Calculated properties

RPBE-D3//r2SCAN+rVV10 gives thiophene adsorbed on bare anatase TiO2(101) (coverage 0.86 × 10¹⁴ cm⁻², molecular state) (remark: not checked against measurements) an adsorbate binding energy E<sub>b</sub> (more negative = stronger binding) of -0.57 eV.

r2SCAN with half a core hole gives an O atom (neighbours Zn at 1.95 Å (which has 6 O), Ga at 1.95 Å (6 O), Zn at 2.00 Å (5 O), In at 2.17 Å (7 O)) in InGaZnO<sub>4</sub> in the amorphous phase (undefected host, quenched structure no. 7, broadening width 1 eV, energies corrected to reproduce the experimental peak in ZnO) (remark: such values missed their lab check; a learned potential made the glass) a X-ray absorption onset E<sub>onset</sub> at the O K edge (0.25 Mb criterion) of 532.11 eV, an E<sub>centroid</sub> (O K-edge XAS, 528–548 eV) of 539.53 eV, an E<sub>peak</sub> (O K-edge XAS, peak 1 of 3) of 534.1 eV, an O K-edge absorption peak energy (2nd of 3 peaks) of 541.1 eV and an O K-edge XAS peak energy E<sub>peak</sub> (3rd of 3) of 545.8 eV.

rev-vdW-DF2 predicts that the band of the rock of PH2 bonded to P (one mode per cell) at the reacting site after the step PH3(g) + H* → PH2* + H2(g) (at a surface P atom; with one H on each dimer) on H-covered In0.5Ga0.5P(001)-2×2 (cell area 1.3 nm²) (remark: not checked against measurements; the product may have lower forms) has an I<sub>IR</sub> per cell (E ⊥ surface) of 0.0 km/mol.

r2SCAN+rVV10 gives HfO<sub>2</sub> (Pca2₁) doped with Ce at 3.12% of the cation sublattice (zero stress, single Hf<sub>31</sub>CeO<sub>64</sub> SQS, homogeneous polarization switching via Pbcm, O ions crossing the cation planes) (remark: not checked against measurements) an energy barrier to polarisation reversal, ΔE<sub>b</sub> of 165.9 meV per formula unit, a relative energy of the reversed state (initial state = 0, dopants not redistributed) of -0.1 meV per formula unit and a spontaneous polarisation along c, taken as half the switched charge of 68.5 μC/cm2.